Simulation summary

compound & symmetry & theory & remark & ΔHf [eV atom⁻¹] & experimental value \\
\hline
TaNbW2Se8 & Pmm2 & optB88-vdW & - & -0.7 & - \\
chalcopyrite CuInSe2 & I-42d & PBE+D4 & doubtful: it includes the strain energy of another functional's geometry & -0.4 & formation enthalpy = -200 kJ/mol, or -0.52 eV/atom \\